formula, space group, case, method, calculated VBM–CBM gap [eV]
cesium tin iodide, "Cmcm, #63", -, PBEsol0, 3.0
Ca2PbBiO6, R3, -1.5% biaxial strain in the (10-10) plane, r²SCAN, 0.0
Cs₂F₆KMo, "Fm-3m, #225", -, HSE06, 4.2
Mg5Pd4Pt, P4/mmm, -, mBEEF, 0.0